| Formula | Symmetry | System | Theory | Remark | Result | measured |
|---|---|---|---|---|---|---|
| monoclinic SnSiS2Se2 | No. 5 | Ga on the Si site, +3% (001) epitaxial strain ({110} in tetragonal indexing), dopant fraction 1/5 | DFT (PBE) | doubtful: the moment doesn't fit the electron count, so bands are partly filled on this k-mesh | calculated max. energy gap near EF 1.650 eV; calculated E_gap (HOMO-LUMO) 0.000 eV | - |
| 3R-MoTe2 | R3m | sheet, 4 layers | PBE0@PBE | - | calculated energy band gap 1.84 eV | MoTe2 (phase not stated): optical gap 1.1 eV (monolayer, direct gap) |
| cubic Ag2O | - | - | DFT (PBE) | - | unit-cell parameter a 4.813 Å | a = 4.734 Å (cuprite type) |
| rhombohedral InAlPSb(11-20) surface | No. 160 | 8.4-Å-thick slab | DFT (r2SCAN) | doubtful: it includes the strain energy of another functional's geometry | surface energy per unit area 0.38 J m⁻² | - |
| Mo2Co2NiSi4 | P3m1 | (11-20) surface, 3.7 Å film | DFT (PBEsol) | - | work function φ 4.62 eV | - |
| monoclinic Al2GeSiO7(010) surface | No. 8 | 7.9-Å-thick slab | HSE06@PBE | - | ionization potential 8.77 eV | - |
| rhombohedral Mg2SSe(11-20) surface | No. 160 | 10.1-Å-thick slab | PET-OMAD-S (machine-learned potential) | - | surface energy per unit area 0.53 J m⁻² | - |
| monoclinic Hf3Zr2CN4 | No. 8 | neutral Zr vacancy (next to 6 N), 30-site supercell | DFT (PBEsol) | - | electronic density of states near the Fermi level (within about 0.4 eV) 0.221 states/eV per atom | - |